Calculated properties

amorphous In-Ga-Zn-O (In:Ga:Zn = 2:1:3), Zn atom (bonded to 4 O; 2.69 Å from the defect) at an O vacancy holding one H (charge -1; as H on metal; the missing O was bonded to 1 In, 1 Ga and 1 Zn; nearest metals Zn at 1.7 Å, Ga at 1.7 Å, In at 2.3 Å, In at 2.8 Å and Zn at 3.2 Å) / r2SCAN (remark: such values missed their lab check; a learned potential made the glass; it may ionize in a larger cell; metals trap two of the electrons, and in HSE06 such forms are almost never as stable as charge +1) / quadrupole coupling C_Q of ⁶⁷Zn 23.9 MHz / field-gradient asymmetry η 0.60
gas-phase dissociative electron attachment e⁻ + Co(CO)2(NO)(NMe3) → Co(CO)2(NO)⁻ + NMe3 / B2GP-PLYP-D3(BJ)//ωB97X-D3(BJ) (remark: not checked against measurements) / thermochemical threshold energy at 0 K -0.42 eV
orthorhombic Sb2Se3 in Pnma, Br_Se, 4c site, 3 Sb neighbors, mean distance 2.76 Å, chemical potentials giving the lowest formation energy: Δμ(Br) = -1.08 eV, Δμ(Se) = -0.48 eV (elemental references) / r²SCAN+rVV10 with HSE06 band edges (remark: a lower state may be missing; not checked against measurements) / formation energy with Fermi level at valence band top (charge +1) -0.49 eV / formation energy with Fermi level at valence band top (charge -1) 1.89 eV / formation energy with Fermi level in mid gap 0.21 eV
interstitial H defect in the near-interface region of a HfO2/SiO2/Si0.5Ge0.5(001) stack with the Si0.5Ge0.5 strained to match Si, a-SiO2 region, 1.3 Å from interface 1 (top face of Si0.5Ge0.5(001) facing SiO2), 1×Si at q = +1, 1×Si at q = -1 / TASK (remark: one site in one model; one charge is only metastable; its rebonding leaves an atom further out short of a bond; not converged with the cell's size; the same calculation in HSE06 missed its lab check) / transition level above valence band of Si0.5Ge0.5 (+1/-1) -0.19 eV
CH3CH(CH3)OH* → CH3CH(CH3)O* + H* on Ir(111) with 2.5 Me-amd per nm², 1.61 nm² cell, Me-amd: N,N'-dimethylacetamidinate / r²SCAN+rVV10//rev-vdW-DF2 (remark: the same calculation in rev-vdW-DF2 missed its lab check on clean surfaces' barriers; it binds differently on the clean surface; the clean surface's cell may differ in width) / energy of the transition state less that on the clean surface, both relative to the gas 0.11 eV
(OH + H)/Si(100)-(2×1) (one pair per dimer, all OH on one side of the row), intact adsorbed SiMe3(OMe), at a coverage of 0.85/nm² / r²SCAN on r²SCAN+rVV10 geometries (remark: the surface is metastable, as it has a lower form) / shift of the vacuum level by the adsorbate (relative to the adsorbate-free surface) -0.69 eV
SiH2Cl adsorbed on Si-terminated NiSi2(111) precovered with 8.7 Cl per nm², 1.15 nm² cell / rev-vdW-DF2 (remark: this method missed its lab check on clean surfaces; the surface itself rearranges; the layer rearranges into a higher form than its reference, and a lower one may exist) / formation energy (against SiH4(g), HCl(g) and H2(g)) -0.12 eV / change in adsorption energy from the clean surface (positive if weaker) 1.40 eV
monoclinic HfO2 in P21/c, W on Hf's site next to interstitial O, charge -1, spin 1/2, about C1 symmetry, nucleus: O with 1 W at 2.05 Å, 2 Hf at 2.06 to 2.09 Å and 1 O at 2.33 Å, 2.05 Å from the atom with the most spin / HSE06 (remark: the sign means little, as η is near 1) / quadrupole coupling eQVzz/h of ¹⁷O 3.74 MHz / field-gradient asymmetry η 0.92